{"compound": "monoclinic CaMgNH", "space_group": "C2", "method": "DFT (PBE)", "hole eff. mass (directional harmonic avg.) [m0]": 1.176, "energy per atom referenced to the I4̄m2 atomic arrangement [meV/atom]": -79.87}
{"compound": "defect chalcopyrite zinc gallium sulfide", "method": "DFT (PBEsol)", "atomic volume [Å^3/atom]": 20.6}
{"compound": "trigonal MoReS₂Se₂", "space_group": "P3m1", "method": "PBE+D3(BJ)", "atomic volume [Å^3/atom]": 18.1}
{"compound": "tetragonal RuCu₂Al₆", "space_group": "I4/mmm", "method": "r2SCAN meta-GGA", "formation energy [eV atom⁻¹]": -0.25}